crystal  case  functional  remark  result
magnesium-doped 4H-SiC (P6_3mc) containing 3.0×10²¹ cm⁻³ of substitutional Mg_Si (6.25% of that sublattice)  r2SCAN cell dimensions of the dopant-free crystal, periodic neutral dopants, k site 4-fold coordinated by C, local point group 3m, spin-orbit effects excluded  LAK on r2SCAN geometries  not checked against measurements; another form is close in energy, and other methods may prefer it; the valence band edge is ill-defined  energy of the lowest majority-spin VBM-derived level relative to the undoped VBM -0.279 eV; majority-spin spectral weight of the lowest VBM sublevel 32 %; ΔE on doping, 2nd-lowest split VBM level (majority spin) 0.108 eV; 2nd-lowest Ev sublevel spectral weight (majority spin) 63 %
magnesium-doped 4H-SiC (P6_3mc) containing 1.3×10²¹ cm⁻³ of substitutional Mg_Si (2.78% of that sublattice)  r2SCAN cell dimensions of the dopant-free crystal, periodic neutral dopants, k site 4-fold coordinated by C, local point group 3m, spin-orbit effects excluded  LAK on r2SCAN geometries  not checked against measurements; another form is close in energy, and other methods may prefer it; the valence band edge is ill-defined  doping-induced valence-band-edge shift ΔEv for the lowest split component (minority spin) -0.120 eV; minority-spin spectral weight of the lowest VBM sublevel 74 %; shift of the second-lowest minority-spin VBM-derived level upon doping 0.768 eV; spectral weight of the second-lowest minority-spin level derived from the valence-band edge 24 %
Zn2SnO4 (P4122) with Ce on 12.5% of the Zn sites (3.1×10²¹ cm⁻³)  periodic array of neutral dopants, site beside 4 O, at the undoped r2SCAN lattice, no spin-orbit coupling  HSE06 on r2SCAN geometries  not checked against measurements  doping-induced valence-band-edge shift ΔEv for the lowest split component (minority spin) -0.300 eV; minority-spin spectral weight of the lowest VBM sublevel 18 %; shift of the second-lowest minority-spin VBM-derived level upon doping -0.214 eV; spectral weight of the second-lowest minority-spin level derived from the valence-band edge 8 %; third-lowest split VBM level, shift on doping, minority spin -0.053 eV; spectral weight fraction of the third-lowest component of the split valence band edge, minority spin 10 %
2H-MoTe2 (P63/mmc) substitutionally doped with carbon to 5.4×10²⁰ cm⁻³ (2.08% of the tellurium sites)  bulk layered compound, periodic impurities in the neutral charge state, lattice vectors from r2SCAN+rVV10 before doping, SOC off  LAK on r2SCAN+rVV10 geometries  not checked against measurements  Ev(doped) − Ev(undoped) for the lowest sublevel of the split edge -0.085 eV; lowest-sublevel spectral weight of the split valence band edge Ev 85 %; shift caused by doping in the second lowest of the levels split from the top of the valence band 0.708 eV; second-lowest-sublevel spectral weight of the split valence band edge Ev 8 %
substitutionally Ta-doped Zn2SnO4 (P4122) (12.5% of Zn sites, 3.1×10²¹ cm⁻³)  neutral dopants periodically arranged on sites of symmetry 1 with 6-fold oxygen coordination, undoped lattice constants from r2SCAN, SOC omitted  TASK on r2SCAN geometries  not checked against measurements; its carriers are neither clearly free nor bound  energy of the lowest majority-spin VBM-derived level relative to the undoped VBM -0.235 eV; majority-spin spectral weight of the lowest VBM sublevel 12 %; ΔE on doping, 2nd-lowest split VBM level (majority spin) -0.103 eV; 2nd-lowest Ev sublevel spectral weight (majority spin) 17 %; energy shift on doping of the third-lowest valence-band-edge state, majority spin -0.047 eV; percentage spectral weight of the third-lowest split VBM level, majority-spin channel 31 %
GaP (F-43m) with Si on 3.12% of the P sites (7.7×10²⁰ cm⁻³)  periodic array of neutral dopants, at the undoped r2SCAN lattice, no spin-orbit coupling  HSE06 on r2SCAN geometries  not checked against measurements  Ev(doped) − Ev(undoped) for the lowest sublevel of the split edge -0.661 eV; lowest-sublevel spectral weight of the split valence band edge Ev 9 %; shift caused by doping in the second lowest of the levels split from the top of the valence band 0.191 eV; second-lowest-sublevel spectral weight of the split valence band edge Ev 89 %
F-43m GaP host with cadmium incorporated at 1.56% of the gallium lattice positions (3.9×10²⁰ cm⁻³)  neutral dopants in a periodic supercell, undoped r2SCAN lattice parameters, without SOC  r2SCAN  not checked against measurements  Ev(doped) − Ev(undoped) for the lowest sublevel of the split edge -0.374 eV; lowest-sublevel spectral weight of the split valence band edge Ev 11 %; shift caused by doping in the second lowest of the levels split from the top of the valence band 0.089 eV; second-lowest-sublevel spectral weight of the split valence band edge Ev 88 %
SiGe (F-43m) with Cd on 1.56% of the Ge sites (3.7×10²⁰ cm⁻³)  ordered alloy, periodic array of neutral dopants, at the undoped r2SCAN lattice, no spin-orbit coupling  TASK on r2SCAN geometries  not checked against measurements; its carriers are neither clearly free nor bound; the valence band edge is ill-defined  doping-induced valence-band-edge shift ΔEv for the lowest split component (minority spin) -0.314 eV; minority-spin spectral weight of the lowest VBM sublevel 38 %; shift of the second-lowest minority-spin VBM-derived level upon doping 0.314 eV; spectral weight of the second-lowest minority-spin level derived from the valence-band edge 60 %
F-43m SiGe host with oxygen incorporated at 1.56% of the germanium lattice positions (3.7×10²⁰ cm⁻³)  ordered alloy, periodic array of neutral dopants, at the undoped r2SCAN lattice, site symmetry mm2, no spin-orbit coupling  r2SCAN  not checked against measurements  Ev(doped) − Ev(undoped) for the lowest sublevel of the split edge -0.090 eV; lowest-sublevel spectral weight of the split valence band edge Ev 55 %; shift caused by doping in the second lowest of the levels split from the top of the valence band 0.008 eV; second-lowest-sublevel spectral weight of the split valence band edge Ev 31 %; shift on doping of the third-lowest level of the split valence band edge 0.624 eV; spectral weight of the third-lowest split valence-band-edge level 8 %
diamond (Fd-3m) with Sn_C defects at a concentration of 5.5×10²¹ cm⁻³ (site fraction 3.12%)  neutral dopants in a periodic supercell, undoped r2SCAN lattice parameters, without SOC  LAK on r2SCAN geometries  not checked against measurements  Ev(doped) − Ev(undoped) for the lowest sublevel of the split edge -1.482 eV; lowest-sublevel spectral weight of the split valence band edge Ev 30 %; shift caused by doping in the second lowest of the levels split from the top of the valence band 0.863 eV; second-lowest-sublevel spectral weight of the split valence band edge Ev 60 %
4H-SiC:Sb (P63mc, 0.781% of C sites, [Sb] = 3.8×10²⁰ cm⁻³)  charge-neutral periodic doping, hexagonal site bonded to 4 silicon atoms, cell fixed to the undoped r2SCAN lattice, dopant site symmetry 3m, no spin-orbit interaction  LAK on r2SCAN geometries  not checked against measurements; another form is close in energy, and other methods may prefer it; its carriers are neither clearly free nor bound; the valence band edge is ill-defined  Ev(doped) − Ev(undoped) for the lowest sublevel of the split edge -0.068 eV; lowest-sublevel spectral weight of the split valence band edge Ev 67 %; shift caused by doping in the second lowest of the levels split from the top of the valence band 0.330 eV; second-lowest-sublevel spectral weight of the split valence band edge Ev 26 %
diamond (Fd-3m) with N_C defects at a concentration of 5.5×10²¹ cm⁻³ (site fraction 3.12%)  non-SOC calculation, ordered array of charge-neutral dopants, undoped r2SCAN cell parameters, dopant point group 3m  HSE06 on r2SCAN geometries  not checked against measurements; the valence band edge is ill-defined  doping-induced valence-band-edge shift ΔEv for the lowest split component (minority spin) -0.211 eV; minority-spin spectral weight of the lowest VBM sublevel 65 %; shift of the second-lowest minority-spin VBM-derived level upon doping 0.332 eV; spectral weight of the second-lowest minority-spin level derived from the valence-band edge 29 %
N-site-doped GaN (P63mc, [Bi]/([Bi]+[N]) = 6.25%, N_Bi = 2.7×10²¹ cm⁻³)  neutral dopants in a periodic supercell, undoped r2SCAN lattice parameters, without SOC  LAK on r2SCAN geometries  not checked against measurements; the doped cell is a semimetal  Ev(doped) − Ev(undoped) for the lowest sublevel of the split edge -0.682 eV; lowest-sublevel spectral weight of the split valence band edge Ev 9 %; shift caused by doping in the second lowest of the levels split from the top of the valence band -0.194 eV; second-lowest-sublevel spectral weight of the split valence band edge Ev 64 %; shift on doping of the third-lowest level of the split valence band edge 2.598 eV; spectral weight of the third-lowest split valence-band-edge level 15 %
3C-SiC (F-43m) with Zn on 1.56% of the C sites (7.6×10²⁰ cm⁻³)  periodic array of neutral dopants, at the undoped r2SCAN lattice, no spin-orbit coupling  TASK on r2SCAN geometries  not checked against measurements  energy of the lowest majority-spin VBM-derived level relative to the undoped VBM -0.114 eV; majority-spin spectral weight of the lowest VBM sublevel 86 %; ΔE on doping, 2nd-lowest split VBM level (majority spin) 1.521 eV; 2nd-lowest Ev sublevel spectral weight (majority spin) 10 %
heavily cadmium-doped silicon (Fd-3m, 3.12% of sites substituted, 1.5×10²¹ cm⁻³)  neutral dopants in a periodic supercell, undoped r2SCAN lattice parameters, without SOC  TASK on r2SCAN geometries  not checked against measurements; its carriers are neither clearly free nor bound; the valence band edge is ill-defined  Ev(doped) − Ev(undoped) for the lowest sublevel of the split edge -0.734 eV; lowest-sublevel spectral weight of the split valence band edge Ev 30 %; shift caused by doping in the second lowest of the levels split from the top of the valence band 0.622 eV; second-lowest-sublevel spectral weight of the split valence band edge Ev 65 %
diamond (Fd-3m) with Ga_C defects at a concentration of 1.4×10²¹ cm⁻³ (site fraction 0.781%)  neutral dopants in a periodic supercell, undoped r2SCAN lattice parameters, without SOC  LAK on r2SCAN geometries  not checked against measurements; its carriers are neither clearly free nor bound; the valence band edge is ill-defined  doping-induced valence-band-edge shift ΔEv for the lowest split component (minority spin) -0.480 eV; minority-spin spectral weight of the lowest VBM sublevel 51 %; shift of the second-lowest minority-spin VBM-derived level upon doping 0.662 eV; spectral weight of the second-lowest minority-spin level derived from the valence-band edge 47 %